Calculations on gaseous RuCl3(NH2) (name: amidotrichlororuthenium) with ωB97X-D3(BJ) yield a largest chlorine–ruthenium–nitrogen bond angle of 116 deg.